## Ru (P6₃/mmc, No. 194), S adatom on the (0001) surface, A-type step (close-packed, square microfacet) on the unreconstructed stepped (011̄9) surface, terraces averaging 10.5 Å in width between alternating A- and B-type steps, S adsorbed in an fcc hollow at the terrace center, coordinated to 3 terrace Ru, 1 S per 8.1 Å of step length
RPBE on rescaled PBEsol geometries results
remark: not checked against measurements
energy relative to the most stable terrace site: 0.11 eV